Simulation summary

Within rev-vdW-DF2, H2O adsorbed on CH2CHCH2-precovered Mo(110) with 2.7 CH2CHCH2 per nm² (surface cell area 1.12 nm²) is found to have a shortest bond from adsorbate O to surface Mo of 2.39 Å and a longest O-H bond length within the adsorbate of 0.99 Å.